Calculated properties

ωB97X-D3(BJ) gives the homogeneous gas reaction InF₃ + SiHCl → In(SiHClF)F₂ (bond insertion) a Hirshfeld atomic charge q(In) in the product of 0.69 e and a Hirshfeld atomic charge q(Si) in the product of 0.34 e.